First-principles data

Q: What does optPBE-vdW give for the (0001) surface of Ba3MnN3 [P63/m] (5.4 Å film) (remark: doubtful: it includes the strain energy of another functional's geometry)?
A: The surface energy is 0.52 J/m².